| Compound | Symmetry | Theory | Calculated energy band gap [eV] |
|---|---|---|---|
| MoRu3 | Imm2 | LAK | 0.0 |
| IrNbS | Pmn2_1, No. 31 | GW (G0W0 from PBEsol) | 0.7 |